| Formula | System | Functional | Remark | Segregation energy from the same sort of site in bulk RuAl (negative if bound) (most stable site) [eV] |
|---|---|---|---|---|
| Cl substituting for Ru at the Σ3 (112)[11̄0] symmetric tilt grain boundary in CsCl-type RuAl | 1.15 solute atoms per nm² | DFT (PBEsol) | not checked against measurements | -0.92 |